SrMgAl4 (space group P-3m1), Cd substituting for Mg, 1 in 9 | DFT-LDA (remark: doubtful: it includes the strain energy of another functional's geometry) | ΔE_sub: 0.39 eV
Ti2NbGe (space group P21/m) | r2SCAN+D3(BJ)-ATM | V/N: 16.1 Å^3/atom
rhombohedral Y8GeAs4S3 (space group R-3m), neutral yttrium vacancy (next to 3 As, 1 Ge and 2 S), 32-atom cell | r2SCAN-L | N(E) within ~0.4 eV of E_F: 0.222 states/eV per atom
rhombohedral Hf8C4N (space group R-3m) | SCAN+rVV10 | N(E) within ~0.4 eV of E_F: 0.339 states/eV per atom
tetragonal MgNbCo2 (space group P4/mmm), (110) surface plane, 8.6 Å film | HSE06 hybrid DFT (remark: doubtful) | E_vac − E_F: 4.19 eV
tetragonal SrMgHfPt2 (space group I-4m2), (100) surface plane, 4.3 Å film | HSE06 hybrid DFT | calculated band gap: 0.00 eV
tetragonal YCu2BiO2Se2 (space group P4mm), substitutional bromine impurity at the selenium site (site 1 of 2), 1 in 8 | HSE06 hybrid DFT | calculated largest spacing between adjacent energy levels near the Fermi level: 1.196 eV | calculated energy of the lowest unoccupied state relative to the highest occupied state: 0.000 eV
Ca2Au3Zn6 (space group P-62m), (10-10) surface, 13.2 Å film | HSE06 hybrid DFT | calculated band gap: 0.00 eV
Ti2Co2Cu (space group P4/mbm) | HSE06 hybrid DFT | V/N: 12.9 Å^3/atom
monoclinic Mo3Ge4Si2 (space group C2/m), substitutional arsenic impurity at the germanium site (next to 3 Ge, 5 Mo and 2 Si), 1 in 12 | HSE06 hybrid DFT | N(E) within ~0.4 eV of E_F: 0.143 states/eV per atom
trigonal BaSrS2O8 (space group P-3m1), substitutional lanthanum impurity at the strontium site, 16.7% La | HSE06 hybrid DFT | calculated largest spacing between adjacent energy levels near the Fermi level: 5.646 eV | calculated energy of the lowest unoccupied state relative to the highest occupied state: 0.661 eV | total magnetic moment per cell: 1 Bohr magnetons | largest local spin magnetic moment μ_spin: 0.337 Bohr magnetons
trigonal Cd3Zn3S2Se4 (space group P3m1), neutral selenium antisite on the sulfur site (next to 4 Cd), 48-atom cell, from the pure elements | SCAN+rVV10 (remark: doubtful: it includes the strain energy of another functional's geometry) | formation enthalpy: 0.27 eV
cubic MgTi3C (space group Pm-3m) | r2SCAN meta-GGA | N(E) within ~0.4 eV of E_F: 0.579 states/eV per atom
monoclinic TaMn2S6 (space group C2/m), nanosheet, 2 layers | r2SCAN+rVV10 | avg. NN distance r_NN: 2.346 Å | separation of the outermost nuclei along the surface normal: 8.754 Å | average interlayer spacing: 5.807 Å
orthorhombic GeSe (space group Imm2), (010) surface plane, 15.8 Å film | MS-PBEl (remark: doubtful: it includes the strain energy of another functional's geometry) | surface formation energy: 0.10 J/m²
cubic SnGe4SiN8 (space group F-43m), neutral silicon antisite on the germanium site, 28-atom cell | r2SCAN meta-GGA | avg. 1NN radial relaxation around the defect (+ outward, − inward): -0.067 Å | maximum atomic displacement in the host lattice: 0.078 Å